Calculated properties

| formula | symmetry | theory | N(E) within ~0.4 eV of EF [states/eV per atom] | spin polarization near EF [%] | highest spin magnetic moment among all atomic sites [μB] | energy relative to the P-4m2 ordering with 100% unlike pairs [meV/atom] |
|---|---|---|---|---|---|---|
| orthorhombic Ti2CrIr2CuGa2 | Fmm2 | r2SCAN | 0.557 | -50.58 | 2.393 | 92.68 |